Computed values

Within DFT-r2SCAN, the recoil ejection of SiO from the surface of Si3N4(10-10) (β), bare then modified, 2 N ⟶ 3 O at 3.0 nm⁻² (Si at z_top − 1.04 Å (z_top = highest atom), SiO kicked as one unit along the outward normal with its shared ligands, bonded to the surface via 1 Si-N, 2 Si-O and 1 O-Si, A = 1.32 nm², T = 0 K) is found to have a length of its Si-N bond to the surface (before the kick) of 1.74 Å, a mean length of its Si-O bonds to the surface (before the kick) of 1.70 Å, a length of its O-Si bond to the surface (before the kick) of 1.62 Å, a Si-O bond length within the group (before the kick) of 1.65 Å, a total Bader charge of the group (before the kick) of 1.53 e and a Bader charge of the kicked Si (before the kick) of 3.16 e.